Calculated properties

MoSe4 in P1 was studied in r2SCAN+rVV10, where its volumetric mass density equals 5.34 g/cm^3, its formation energy with respect to competing phases equals 30 meV/atom and its crystal binding energy relative to isolated atoms equals 3.78 eV atom⁻¹.

Within r2SCAN, Ga2HfO3 in C2/m is found to have a volumetric mass density of 5.64 g/cm^3, a formation energy with respect to competing phases of 344 meV/atom and a crystal binding energy relative to isolated atoms of 5.57 eV atom⁻¹.

Sr2Ru2O7 in Fd-3m was studied in r2SCAN, where its volumetric mass density equals 5.71 g/cm^3, its formation energy with respect to competing phases equals 81 meV/atom, its crystal binding energy relative to isolated atoms equals 5.17 eV atom⁻¹ and its DOS at the Fermi level equals 0.22 per eV per atom.

Within r2SCAN+rVV10, BiTeS4 in P1 is found to have a volumetric mass density of 4.74 g/cm^3, a formation energy with respect to competing phases of 44 meV/atom and a crystal binding energy relative to isolated atoms of 3.04 eV atom⁻¹.

MnAuNbS4 in Cm was studied in r2SCAN+rVV10, where its volumetric mass density equals 6.26 g/cm^3, its formation energy with respect to competing phases equals 250 meV/atom, its crystal binding energy relative to isolated atoms equals 4.40 eV atom⁻¹ and its DOS at the Fermi level equals 0.17 per eV per atom.

Within r2SCAN, La3GaO6 in Cmc21 (ISPIN = 1) is found to have a volumetric mass density of 6.12 g/cm^3 and a crystal binding energy relative to isolated atoms of 6.51 eV atom⁻¹.

Sn2Ge2Sb5 in P3m1 was studied in r2SCAN+rVV10, where its volumetric mass density equals 6.15 g/cm^3, its formation energy with respect to competing phases equals 22 meV/atom, its crystal binding energy relative to isolated atoms equals 3.21 eV atom⁻¹ and its DOS at the Fermi level equals 0.04 per eV per atom.

Within r2SCAN, MnCo4Ru2B5 in P-3m1 is found to have a volumetric mass density of 7.98 g/cm^3, a crystal binding energy relative to isolated atoms of 5.51 eV atom⁻¹ and a DOS at the Fermi level of 0.363 per eV per atom.

Cu5FeGa2Rh4O13 in P-6m2 was studied in r2SCAN+U, where its volumetric mass density equals 6.57 g/cm^3 and its formation energy with respect to competing phases equals 36 meV/atom.

Within r2SCAN+U, Ni2In2O5 in P2/c is found to have a volumetric mass density of 7.01 g/cm^3 and a formation energy with respect to competing phases of 68 meV/atom.

sillimanite (Al2SiO5) in Pnma was studied in SCAN, where its volumetric mass density equals 3.26 g/cm^3. As measured, it has a density of 3.23 g/cm³ (sillimanite, mineral specific gravity).

Si2CO2 in R3m was studied in r2SCAN+rVV10, where its volumetric mass density equals 3.42 g/cm^3, its formation energy with respect to competing phases equals 421 meV/atom and its crystal binding energy relative to isolated atoms equals 6.15 eV atom⁻¹.